First-principles data

Compound  System  Method  Remark  Result
a-SiO2 slab carrying 1.4 free OH per nm² of surface  etch step (*O)2SiF2 + HF(g) → (*O)SiF3 + *OH (HF breaking the Si-O back bond, with a neighbouring group of the surface as the proton's relay; once the site has reacted with 1 HF), fourfold-coordinated Si, initially 1.58/1.58 Å from its F neighbors and 1.59/1.60 Å from its O neighbors, 1.60 Å bond dissociates, 1.45 nm² simulation cell  HSE06-D3(BJ)//r²SCAN+rVV10 with a ωB97M-V cluster correction  r2SCAN+rVV10 missed its lab check on barriers; in some methods the barrier is that of a needless saddle; one patch of a glass that a learned potential made; one site of one small amorphous model; other bonds change too; the surface is metastable, as it has a lower form  activation barrier (from the adsorbed state) 1.49 eV; overall barrier (largest rise from any state to a later one) 1.49 eV
(111)-oriented germanium in which every top surface atom carries one H atom  etch step (*Ge)Ge(OH)3 + HCl(g) → *GeH + GeCl(OH)3(g) (HCl breaking the last Ge-Ge back bond), periodic slab with a lateral area of 1.25 nm²  RPBE//r²SCAN+rVV10  r2SCAN+rVV10 missed its lab check on barriers  activation barrier (from the adsorbed state) 1.74 eV; transition-state energy (relative to the separated reactants) 1.61 eV; reverse barrier (from the adsorbed products) 1.63 eV